DFT results

According to RPBE-D3(0) on r²SCAN+rVV10 geometries, one HF molecule on free-standing monolayer 1H-MoS2 with a vacancy of one Mo and three of its S neighbours (cut from the upper face) (remark: r2SCAN+rVV10 missed its lab check on the few such cases measured; the defect has reconstructed, with an atom moved to another site; one such state, which may not be the lowest) has an energy of the dissociatively chemisorbed state relative to the isolated molecule and sheet of -0.13 eV.
At the r²SCAN+rVV10 level, one He atom on defective freestanding ML 1H-MoTe<sub>2</sub> (single Te vacancy in the top plane) (remark: r2SCAN+rVV10 missed its lab check on the few such cases measured) shows a permeation transition-state energy relative to the gas phase of 3.79 eV, an adsorption energy in the physisorption well on the upper side, negative if bound of -0.019 eV and an energy barrier for transmission through the membrane from the physisorbed state on the upper side of 3.81 eV.
At the rev-vdW-DF2 on r²SCAN+rVV10 geometries level, one HCl molecule on suspended graphene containing a single-ring six-atom hole (remark: r2SCAN+rVV10 missed its lab check on the few such cases measured; one such state, which may not be the lowest) shows an energy of the dissociatively chemisorbed state relative to the isolated molecule and sheet of -4.98 eV.
At the r²SCAN+rVV10 level, one H2 molecule on free-standing monolayer 1H-MoSe2 with one Se vacancy in the upper face (remark: r2SCAN+rVV10 missed its lab check on the few such cases measured; one such state, which may not be the lowest) shows an energy of the dissociatively chemisorbed state relative to the isolated molecule and sheet of -0.059 eV.